{"compound": "triclinic C4H4GaI3N2", "space_group": "P-1, #2", "system": "ε_biax = +1.6% in the (001) plane, all other strains zero", "method": "HSE06+D3(BJ)", "calculated lowest direct band-gap energy E_dir [eV]": 3.379}